{"formula": "non-crystalline In-Zn oxide of metal composition In:Zn = 1:5", "case": "Zn atom (bonded to 4 O; 3.64 Å from the defect) at an O vacancy holding one H (charge +1; as H on metal; the missing O was bonded to 4 Zn; nearest metals Zn at 1.9 Å, Zn at 2.0 Å, Zn at 2.1 Å, Zn at 3.1 Å and Zn at 3.1 Å)", "xc": "HSE06 on r²SCAN geometries", "remark": "such values missed their lab check; a learned potential made the glass", "nuclear quadrupole coupling constant C_Q of ⁶⁷Zn [MHz]": 29.5}
{"formula": "amorphous Ga-Zn oxide (Ga:Zn = 1:2)", "case": "Zn atom (bonded to 5 O; to 4 O without the defect; 2.61 Å from the defect) at interstitial H (charge +1; as a hydroxyl; nearest metals Ga at 2.4 Å, Zn at 2.5 Å, Zn at 2.6 Å, Zn at 2.8 Å and Ga at 2.9 Å)", "xc": "DFT-r2SCAN", "remark": "such values missed their lab check; a learned potential made the glass; includes a lasting rearrangement of the glass; the sign means little, as η is near 1", "nuclear quadrupole coupling constant C_Q of ⁶⁷Zn [MHz]": 20.8, "EFG asymmetry parameter η": 0.91}
{"formula": "non-crystalline Ga-Zn oxide of metal composition Ga:Zn = 1:5", "case": "Zn atom (neighbours O at 1.92 and 2.05 Å; H at 1.77 Å; nearest metal Zn at 2.35 Å; 1.53 Å from the defect) at an O vacancy with one H 2.6 Å away (charge -1; as H on metal; the missing O was bonded to 1 Ga and 2 Zn; the metals nearest to the vacant site are Zn at 1.4 Å, Zn at 1.5 Å, Zn at 1.8 Å, Ga at 2.5 Å and Zn at 2.9 Å)", "xc": "HSE06 on r²SCAN geometries", "remark": "such values missed their lab check; a learned potential made the glass; it may ionize in a larger cell; metals trap two of the electrons, and in HSE06 such forms are almost never as stable as charge +1; the sign means little, as η is near 1", "nuclear quadrupole coupling constant C_Q of ⁶⁷Zn [MHz]": -20.5, "EFG asymmetry parameter η": 0.86}